Computed values

SevenNet-l3i5 (machine-learned potential) run on NaSrCO3F in P-6m2, hexagonal finished: lowest zone-centre optic mode frequency (negative when imaginary) = -117.6 cm⁻¹
LDA run on YZnGa5 in P4/mmm finished: formation energy from the elements = -0.3 eV per atom
LDA run on Y2C electride in R-3m, rhombohedral, (0001) biaxial strain, ε∥ = +1.6%, ε⊥ = 0 finished: lowest zone-centre optic mode frequency (negative when imaginary) = 133.2 cm⁻¹
HSE06 run on Zn5S2SeTe2 in Cm, monoclinic, (001)-plane biaxial strain: +2% finished: unit-cell edge length a = 13.82 Å, lattice parameter b = 4.165 Å, c-axis lattice parameter = 9.955 Å, theoretical density = 4.926 g/cm3, average nearest-neighbor distance ⟨dNN⟩ = 2.442 Å, d_min(Zn–first shell) = 2.360 Å